Formula & Symmetry & System & Method & Remark & Result \\
\hline
trigonal ScAu2AgGa2(11-20) slab & P-3m1, no. 164 & 6.7 Å film & DFT (LDA) & - & calculated band-gap energy 0.0 eV \\
rhombohedral InGa5Al2As8 & R3m, no. 160 & Pb_Al defect (site 1 of 2), 1 in 6 & hybrid DFT (HSE06) & - & calculated gap between the highest occupied and lowest unoccupied levels 0.000 eV; maximum atom-resolved spin moment 0.104 μB \\
orthorhombic Ca5Zn2Al & Fmmm, no. 69 & Sn_Zn defect, 1 in 8 & HISS+SOC & - & D(E) averaged from about 0.4 eV below to about 0.4 eV above EF 0.569 states/eV per atom \\
MgHgS2 & Pna21 & (100) surface, 3.5 Å film & vdW-DF2 & doubtful: it includes the strain energy of another functional's geometry & surface energy γ 0.4 J/m2 \\
K2Cd2STe2 & C2/m & Cl substituting for S, 1 in 4 & DFT (r2SCAN) & - & unit-cell parameter a 14.58 angstrom; lattice parameter b 4.694 angstrom; c-axis length 8.174 angstrom; mean distance between the dopant and its 2 nearest neighbours 2.757 angstrom; lattice volume change on a per-atom basis 1.274 % \\
monoclinic Ag8In3(110) slab & C2/m, no. 12 & 7.4 Å film & HISS & - & calculated band-gap energy 0.0 eV \\
tetragonal Cr2Rh3(101) slab & I4/mmm, no. 139 & 7.8 Å film & DFT-PBEsol & doubtful & surface energy γ 3.0 J/m2 \\
Ba2Mg2Sb2O & P63/mmc & neutral Ba vacancy (3-fold site), 42-atom cell & vdW-DF2 & doubtful: the moment doesn't fit the electron count, so bands are partly filled on this k-mesh & net spin magnetic moment per cell 0.869 μB; maximum atom-resolved spin moment 0.081 μB \\